First-principles data

When rhombohedral Mg3IrO6 (space group No. 148) is calculated with r2SCAN, the percentage of the positive CTE contribution offset by negative-Grüneisen modes at room temperature (r2SCAN) is 0.00 % and the r2SCAN full-QHA average linear CTE at room temperature is 9.6 ×10⁻⁶ K⁻¹. When hexagonal Mg4VO5 (space group No. 194) is calculated with r2SCAN+U, the theoretical direct band gap is 2.40 eV.